DFT results

DFT (PBEsol) predicts that Re_Mo (6-fold site) in Mo3C2Si (P63/mmc, No. 194) (1 in every 24 substituted) has a density of states within about 0.4 eV of the Fermi level of 0.681 states/eV per atom.
DFT (PBEsol) predicts that neutral v_N (next to 4 Cr, 1 Mo and 1 Ta) in TaMo2CrN2 (P4mm, No. 99) (24-atom host supercell) has a density of states within about 0.4 eV of the Fermi level of 0.582 states/eV per atom, a spin polarisation near the Fermi level of 24.79 %, a net spin moment of the cell of 7.048 μB and a largest spin moment on one atom of 1.784 μB.
SG4 predicts that α-hafnium diantimonide has a density of states within about 0.4 eV of the Fermi level of 0.308 states/eV per atom.
hybrid DFT (HSE06) predicts that Cd_Sc in Li2ScMnS4 (P2/m, No. 10) (1 in every 4 substituted) has a density of states within about 0.4 eV of the Fermi level of 0.115 states/eV per atom, a spin polarisation near the Fermi level of 89.68 %, a net spin moment of the cell of 15 μB and a largest spin moment on one atom of 3.961 μB.
r²SCAN+D3(BJ) gives a neutral Se vacancy (site 2 of 2) in Hf2S2SeTe (P1) (24-atom cell) a density of states within about 0.4 eV of the Fermi level of 0.327 states/eV per atom.
DFT (r2SCAN) gives a sheet of NbTe2 a density of states within about 0.4 eV of the Fermi level of 0.762 states/eV per atom.
TASK gives Y2Pt2GaSn2 (P1, No. 1) a density of states within about 0.4 eV of the Fermi level of 0.334 states/eV per atom.
DFT (PBEsol) gives neutral v_Ga (next to 4 Au and 8 Rh) in FeRh4AuGa2 (P4/mmm, No. 123) (32-atom host supercell) a density of states within about 0.4 eV of the Fermi level of 0.898 states/eV per atom, a spin polarisation near the Fermi level of 6.38 % and a largest spin moment on one atom of 3.089 μB.
DFT (r2SCAN) gives a neutral Ge vacancy (site 1 of 3) in Ge5Se6 (C2/m) (33-atom cell) a density of states within about 0.4 eV of the Fermi level of 0.407 states/eV per atom.
DFT (r2SCAN) predicts that NiAs-type nickel polonide has a density of states within about 0.4 eV of the Fermi level of 0.614 states/eV per atom.
DFT (PBEsol) predicts that Zn substituting for Al (next to 8 Al, 2 Nb, 1 Ta and 1 W) in TaNbWAl9 (Fmm2) (1 in 27) has a density of states within about 0.4 eV of the Fermi level of 0.282 states/eV per atom.
HISS gives niobium subcarbide (P-3m1, No. 164) a density of states within about 0.4 eV of the Fermi level of 0.223 states/eV per atom.